monoclinic hafnium oxide, Re(Hf), μ_tot(q = -2) = 3 μB, μ_tot(q = -3) = 2 μB, q = -3 in a metastable atomic configuration / r2SCAN meta-GGA (remark: one charge is never the lowest (negative U); the spin is unsure; one charge would lose its carrier to a band) / ΔQ in the one-dimensional configuration coordinate diagram (-2/-3): 3.51 amu^½ Å / maximum displacement of any atom between the q = -2 and q = -3 geometries: 0.19 angstrom
bare W(110), reaction SiH2I2 → SiHI* + H* + I* (in which further bonds part too), 1.13 nm² cell, gas at 10 Pa / transition-state theory on rev-vdW-DF2//r2SCAN+rVV10 (remark: this method missed its lab check on sticking probabilities; a lower, reacted state exists; an upper limit; no saddle was found; other bonds change too) / log10(net TOF / s⁻¹) at 150 °C, without competing reactions: 4.2 / log10(net TOF / s⁻¹) at 250 °C, without competing reactions: 4.1 / log10(net TOF / s⁻¹) at 350 °C, without competing reactions: 4.1 / log10(net TOF / s⁻¹) at 450 °C, without competing reactions: 4.1
clean (0001) surface of cobalt, full inhibitor layer of butanal (bound by butanal → C4H7O* + ½ H2), supercell area 1.47 nm², surface density 6.1 molecules per nm² / r2SCAN+rVV10 / mean C-Co bond length to the surface: 2.03 angstrom / mean O-Co bond length to the surface: 2.11 angstrom / average Bader charge on each molecule's largest adsorbed fragment: -0.59 e / change in cell dipole moment relative to the uninhibited surface, positive with the positive end outward: 1.29 e Å
ZnInGaO4 (R3m), Sc on In's site, ordered model, neutral, 1e20 defects/cm³, averaged over directions / HSE06 (partly with r2SCAN force constants) + T-matrix and Boltzmann transport (remark: the same calculation in r2SCAN missed its lab check; the real, disordered material conducts heat much less well) / phonon thermal conductivity at 200 K: 41.1 W/(m·K) / phonon thermal conductivity at 400 K: 17.1 W/(m·K) / phonon thermal conductivity at 600 K: 10.8 W/(m·K)
silicon (Fd-3m), lattice Si atom given an initial recoil energy, single 14.3 eV recoil along [0.83 -0.98 -1] in a 144-atom cell at 0 K, 4-fold Si coordination, launched 5° from the vector to a bonded neighbour, initial line of flight passing 0.2 Å from the Si atom 2.4 Å ahead / r2SCAN molecular dynamics / potential energy increase ΔU with respect to the ideal lattice after 3.43 fs: 1.06 eV / potential energy increase ΔU with respect to the ideal lattice after 5.84 fs: 3.49 eV / potential energy increase ΔU with respect to the ideal lattice after 8.62 fs: 7.26 eV / potential energy increase ΔU with respect to the ideal lattice after 12.44 fs: 7.72 eV / potential energy increase ΔU with respect to the ideal lattice after 17.21 fs: 3.88 eV / potential energy increase ΔU with respect to the ideal lattice after 25.48 fs: 3.98 eV
α-quartz SiO2(0001) with a geminal silanol density of 9.7 × 10^14 OH/cm², etch step (*O)2SiF(OH) + HF(g) + H2O(g) → (*O)SiF2(OH) + *OH + H2O(g) (HF breaking the Si-O back bond, with H2O as the proton's relay), 1.44 nm² slab cell / rev-vdW-DF2//r2SCAN+rVV10 (remark: r2SCAN+rVV10 missed its lab check on barriers; a higher saddle may lie on the way; the saddle covers only a later part of the step; the saddle covers only part of the step) / ETS − E_products(ads): 0.62 eV
Ga vacancy near the interface of Al2O3 on GaN(0001), 0.8 Å into the GaN from interface 1 (Ga-face (0001) GaN against Al2O3), site bonded to 3 N + 1 O / HISS (remark: one site in one model; a metastable level in HSE06; a broken-symmetry spin state; the same calculation in HSE06 missed its lab check) / thermodynamic charge transition level ε(0/-1) referenced to the GaN valence band maximum: 1.65 eV
pristine molybdenum (110) substrate, surface Mo atom (bonded to H and 10 Mo, and to C and Al of the adsorbate; 0.1 Å above the adsorbate-free surface's top heavy atom; one of 3 alike) beside intact adsorbed AlEt3, surface coverage 0.89 nm⁻² / r2SCAN on r2SCAN+rVV10 geometries (remark: at best metastable, as a reacted form is lower) / net Bader charge of the molybdenum atom in the ground state: -0.08 e / Bader charge on Mo in the core-hole state, including the charge of the hole: -0.52 e
loss of H from the side group of cyclo[C(CH(CH3)2)CHCC(CH3)(O)CHCH]* to the surface, giving cyclo[C(CH(CH2)(CH3))CHCC(CH3)(O)CHCH]* + H*, on Ru(10-15) / harmonic transition-state theory on r2SCAN+rVV10//rev-vdW-DF2 (remark: the same calculation in rev-vdW-DF2 missed its lab check on barriers) / 200 °C forward rate constant, log10(k/s⁻¹): 10.3 / 300 °C forward rate constant, log10(k/s⁻¹): 10.8 / 400 °C forward rate constant, log10(k/s⁻¹): 11.1 / log10(k_rev/s⁻¹) at 300 °C, per site at unit coverages: 6.0
amorphous Si3N4 surface with 4.3 NH2 nm⁻² and 4.3 NH nm⁻², reaction N-H* + Ru(tmm)(CO)3 → N-Ru(CO)3(tmm·H)* (Ru(tmm)(CO)3 = tricarbonyl(trimethylenemethane)ruthenium) at a full inhibitor layer of HCOOH (bound by HCOOH + NH2* → CHO2* + NH3; 4.3 per nm²), less one molecule per cell,, in-plane cell area 1.16 nm² / HSE06-D3(BJ)//r2SCAN+rVV10 (remark: not checked against measurements; from a constrained structure, not a true saddle; its edge-sharing tetrahedra may be unusually reactive; one patch of a glass that a learned potential made; the slab has a lower form; the true top may be higher) / transition-state level, with the zero of energy at the separated reactants: 0.78 eV / activation energy from the adsorbed state: 1.44 eV / inhibitor-induced shift in transition-state energy (inhibited minus uninhibited surface, each at its best site): 0.43 eV
rock-salt TaC (Fm-3m), F on C's site / RPBE (remark: not checked against measurements) / V_rel: 6.0 Å^3 / dE_f/dε for biaxial strain in the (001) plane, tension positive: -191 meV/% / strain derivative of the defect formation energy under uniaxial tension along [100]: -81 meV/%
hydroxylated α-Al2O3(0001), with 15.3 bridging OH per nm², surface O atom (bonded to 2 Al, and to C of the adsorbate; accepting an H bond from O; level with the adsorbate-free surface's top heavy atom) beside reacted CH2 (turned into CH3 (with H from the slab, on O)), coverage 0.73 per nm² / r2SCAN+rVV10 (remark: other products may be lower) / shortest O-Al bond distance: 1.83 angstrom / d_max(O–Al): 1.94 angstrom / O(surface)-C(adsorbate) bond distance: 1.41 angstrom / d(H···A) of the H-bond accepted from O: 2.12 angstrom
free-standing (112) slab of tetragonal (P42/nmc) ZrO2 with 8 cation layers, Miller indices based on a 3.6 × 3.6 × 5.2 Å unit cell, each surface carrying 1 extra O in peroxide form per 37 Å² cell / HSE06 on r2SCAN+rVV10 geometries (remark: not checked against measurements) / γ_surf (mean of both faces, relative to the crystal and free O2 at 0 K): 1.44 J m⁻² / relative energy (references: bulk monoclinic P21/c and free O2, 0 K): 509.5 meV per cation / bulk energy difference ΔE, parent phase minus monoclinic (P21/c) phase: 95.3 meV per cation / surface peroxide formation energy E_f per extra O atom (bare slab reference, O2 reservoir, negative if favorable): -0.386 eV / absolute value of the vacuum-level discontinuity across the film: 0.00 eV / ionisation energy minus that of the adsorbate-free film (taken from the bulk valence band edge, mean of both sides): 1.27 eV
tetragonal germanium dioxide, W(Ge), global-minimum configuration found for each charge state / HSE06 hybrid DFT (remark: the supercell may bias an open shell's anisotropy; not checked against measurements) / ΔE^f (q = 0, hydrostatic, ΔV/V0 = -1.5%): 167 meV / ΔE^f (q = 0, hydrostatic, ΔV/V0 = +1.5%): -156 meV / change in defect formation energy at -2% biaxial strain in the (001) plane for charge state 0: 203 meV / change in defect formation energy at +2% biaxial strain in the (001) plane for charge state 0: -114 meV / change in defect formation energy at -1% strain under uniaxial stress along [100], charge state 0: 22 meV / change in defect formation energy at +1% strain under uniaxial stress along [100], charge state 0: -22 meV
HCHO adsorbed on Cu(111) / rev-vdW-DF2 (remark: this method missed its lab check) / adsorption energy ΔE_ads (exothermic negative): -0.29 eV / formation energy w.r.t. CH4(g) + H2O(g) + H2(g): 2.04 eV
aqueous complexation reaction [In(H2O)6]³⁺ + C4H2O4²⁻ = [In(C4H3O4)(OH)(H2O)4]⁺ + H2O, ligand, in any protonation state: maleate / ωB97M-V/SMD//B3LYP-D4 with no outer waters (remark: this method missed its lab check; the method's mean absolute error on like measurements is 8.1 log units) / log₁₀ K_bind (25 °C): 17.0 / standard reaction free energy ΔG° at 25 °C: -97.1 kJ mol⁻¹
CHOH(a) → COH(a) + H(a) on CoSi2(110)-Co/Si / harmonic transition-state theory on r2SCAN+rVV10//rev-vdW-DF2 (remark: the same calculation in rev-vdW-DF2 missed its lab check on barriers) / 200 °C forward rate constant, log10(k/s⁻¹): 3.4 / 300 °C forward rate constant, log10(k/s⁻¹): 5.1 / 400 °C forward rate constant, log10(k/s⁻¹): 6.3 / log10(k_rev/s⁻¹) at 300 °C, per site at unit coverages: 6.1